Calculated properties

According to DFT-r2SCAN, Sc2IrIn (Fm-3m) has a crystallographic density Dx of 8.64 g cm⁻³, an E_coh of 5.12 eV/atom and a total DOS at the Fermi energy of 0.485 per eV per atom.

According to r2SCAN+rVV10, Na2Ba2Po2O (I4/mmm) has a crystallographic density Dx of 5.75 g cm⁻³, a formation energy with respect to competing phases of 29 meV atom⁻¹ and an E_coh of 3.81 eV/atom.

According to r2SCAN+U, Li3MnOF3 (Pmmn) has a crystallographic density Dx of 2.98 g cm⁻³ and a formation energy with respect to competing phases of 65 meV atom⁻¹.

At the DFT-r2SCAN level, Ti5Si3B (P63/mcm) shows a crystallographic density Dx of 4.42 g cm⁻³, a formation energy with respect to competing phases of 33 meV atom⁻¹, an E_coh of 5.67 eV/atom and a total DOS at the Fermi energy of 0.70 per eV per atom.

According to r2SCAN+D4, Zn3Te2I2 (P-4m2) has a crystallographic density Dx of 5.22 g cm⁻³ and a formation energy with respect to competing phases of 5 meV atom⁻¹.

At the DFT-r2SCAN level, ZrTa4H5 (Cccm) shows a crystallographic density Dx of 12.81 g cm⁻³, a formation energy with respect to competing phases of 86 meV atom⁻¹, an E_coh of 5.18 eV/atom and a total DOS at the Fermi energy of 0.22 per eV per atom.

At the r2SCAN+rVV10 level, NaCl-type YSe shows a crystallographic density Dx of 5.90 g cm⁻³, a formation energy with respect to competing phases of -37 meV atom⁻¹, an E_coh of 5.56 eV/atom and a total DOS at the Fermi energy of 0.49 per eV per atom.

According to DFT-r2SCAN, SrCuAg (Imm2) has a crystallographic density Dx of 6.21 g cm⁻³, an E_coh of 2.98 eV/atom and a total DOS at the Fermi energy of 0.362 per eV per atom.

According to r2SCAN+rVV10, YPtSi (Pnma) has a crystallographic density Dx of 9.36 g cm⁻³, a formation energy with respect to competing phases of 8 meV atom⁻¹, an E_coh of 6.38 eV/atom and a total DOS at the Fermi energy of 0.40 per eV per atom.

According to r2SCAN+rVV10, tetragonal BiOI has a crystallographic density Dx of 7.94 g cm⁻³, a formation energy with respect to competing phases of -45 meV atom⁻¹ and an E_coh of 3.38 eV/atom. In the lab, it shows a density of 7.92 g/cm³.

According to DFT-r2SCAN, cubic SrMoO3 (Pm-3m) has a crystallographic density Dx of 6.07 g cm⁻³, a formation energy with respect to competing phases of -7 meV atom⁻¹, an E_coh of 5.83 eV/atom and a total DOS at the Fermi energy of 0.28 per eV per atom. Experimentally, it has a density of 6.127 g/cm³ (cubic perovskite, theoretical density).

According to DFT-PBEsol, ScAl2B4 (Immm) has a crystallographic density Dx of 3.47 g cm⁻³ and a total DOS at the Fermi energy of 0.10 per eV per atom.

According to DFT-r2SCAN, BeSbAs (Pna21) has a crystallographic density Dx of 4.99 g cm⁻³, a formation energy with respect to competing phases of 67 meV atom⁻¹ and an E_coh of 3.13 eV/atom.

At the BEEF-vdW level, TiRe2Si (Fm-3m) shows a crystallographic density Dx of 13.13 g cm⁻³ and a total DOS at the Fermi energy of 0.78 per eV per atom.

According to DFT-r2SCAN, SrPdS (Cmcm) has a crystallographic density Dx of 5.57 g cm⁻³ and an E_coh of 4.36 eV/atom.

According to DFT-PBEsol, Th2CdTe (Fm-3m) has a crystallographic density Dx of 10.65 g cm⁻³ and a total DOS at the Fermi energy of 1.08 per eV per atom.

At the DFT-r2SCAN level, AlB2-type TiB2 shows a crystallographic density Dx of 4.52 g cm⁻³, an E_coh of 6.80 eV/atom and a total DOS at the Fermi energy of 0.124 per eV per atom. As measured, it has a density of 4.5 g/cm³ (pore-free) and a cohesive energy of 445 kcal/mol (derived from formation enthalpy at 298 K).

According to DFT-PBEsol, Sc2ReOs3 (P63/mmc) has a crystallographic density Dx of 14.28 g cm⁻³ and a total DOS at the Fermi energy of 1.01 per eV per atom.

According to DFT-r2SCAN, YPaPt4 (Cmcm) has a crystallographic density Dx of 15.63 g cm⁻³, a formation energy with respect to competing phases of -10 meV atom⁻¹, an E_coh of 6.73 eV/atom and a total DOS at the Fermi energy of 0.46 per eV per atom.

At the DFT-r2SCAN level, Zr2NS (P63/mmc) shows a crystallographic density Dx of 6.33 g cm⁻³, a formation energy with respect to competing phases of 75 meV atom⁻¹, an E_coh of 6.60 eV/atom and a total DOS at the Fermi energy of 0.38 per eV per atom.

At the DFT-r2SCAN level, YAuSi (P63mc) shows a crystallographic density Dx of 8.41 g cm⁻³ and a total DOS at the Fermi energy of 0.44 per eV per atom.

According to DFT-r2SCAN, BaAu2Sb2 (P4/nmm) has a crystallographic density Dx of 9.57 g cm⁻³, a formation energy with respect to competing phases of -4 meV atom⁻¹, an E_coh of 3.46 eV/atom and a total DOS at the Fermi energy of 0.43 per eV per atom.

According to r2SCAN+rVV10, InSn2Br5 (P21/c) has a crystallographic density Dx of 5.02 g cm⁻³ and an E_coh of 2.93 eV/atom.

At the r2SCAN+rVV10 level, Ba2ZrS4 (I4/mmm) shows a crystallographic density Dx of 4.23 g cm⁻³, a formation energy with respect to competing phases of -2 meV atom⁻¹ and an E_coh of 5.50 eV/atom.

According to DFT-r2SCAN, jadeite-type NaAlGe2O6 (C2/c) has a crystallographic density Dx of 4.37 g cm⁻³, a formation energy with respect to competing phases of 0 meV atom⁻¹ and an E_coh of 5.20 eV/atom.

According to DFT-r2SCAN, NaMgVO4 (Cmcm) has a crystallographic density Dx of 3.25 g cm⁻³, a formation energy with respect to competing phases of 6 meV atom⁻¹ and an E_coh of 5.35 eV/atom.

According to DFT-r2SCAN, W2Te3O15 (C2/c) has a crystallographic density Dx of 6.86 g cm⁻³, a formation energy with respect to competing phases of 14 meV atom⁻¹ and an E_coh of 4.74 eV/atom.

At the DFT-r2SCAN level, LaCu2Si2 (I4/mmm) shows a crystallographic density Dx of 6.23 g cm⁻³, a formation energy with respect to competing phases of 168 meV atom⁻¹, an E_coh of 4.66 eV/atom and a total DOS at the Fermi energy of 0.40 per eV per atom.

According to r2SCAN+rVV10, Mg2PdIn2 (I4mm) has a crystallographic density Dx of 6.42 g cm⁻³, an E_coh of 3.01 eV/atom and a total DOS at the Fermi energy of 0.354 per eV per atom.

According to r2SCAN+rVV10, K2PtP2 (Cmcm) has a crystallographic density Dx of 4.33 g cm⁻³, a formation energy with respect to competing phases of 28 meV atom⁻¹ and an E_coh of 3.64 eV/atom.

At the DFT-r2SCAN level, SrCaNH (F-43m) shows a crystallographic density Dx of 3.33 g cm⁻³, a formation energy with respect to competing phases of 17 meV atom⁻¹ and an E_coh of 3.59 eV/atom.

According to r2SCAN+rVV10, MoO3·H2O (Cmcm) has a crystallographic density Dx of 3.59 g cm⁻³ and an E_coh of 4.78 eV/atom. In the lab, H2MoO4 (phase not stated) shows a density of 3.112 g/cm³.